We ran OFR2 on the (001) surface plane of YCo<sub>4</sub>Sn<sub>6</sub> (I-42m, #121) (13.9 Å thick film) and found that its calculated band gap is 0.00 eV.

We ran HSEsol on the (100) surface of TiV5 (Cmmm) (6.4 Å film) and found that its calculated band gap is 0.00 eV.

When Nb<sub>2</sub>WSi<sub>6</sub> (C222, #21) is calculated with DFT (r2SCAN), the calculated band gap is 0.00 eV.

We ran HISS on the (100) surface plane of SrPdAuSi<sub>2</sub> (I-4m2, #119) (4.3 Å thick film) and found that its calculated band gap is 0.00 eV.

When YWAs<sub>3</sub> (P2<sub>1</sub>/m, #11) is calculated with DFT (r2SCAN), the calculated band gap is 0.00 eV.

When the (100) surface plane of Ge<sub>9</sub>C (Imm2, #44) (7.7 Å thick film) is calculated with DFT-PBEsol, the calculated band gap is 0.00 eV.

We ran HISS on the (101) surface plane of Tl2PtCl4Br2 (I4/mmm) (22.8 Å film) and found that its calculated band gap is 3.06 eV.

When the (10-10) surface plane of Al<sub>5</sub>Si (P-62m, #189) (8.4 Å thick film) is calculated with hybrid DFT (HSE06), the calculated band gap is 0.00 eV.